gaseous SOI2, name: diiodooxosulfur / binary-encounter-Bethe (BEB) theory on G0W0 levels//ωB97X-D3(BJ) (remark: this method missed its lab check) / total electron-impact ionization cross section at the peak: 15.4 Å²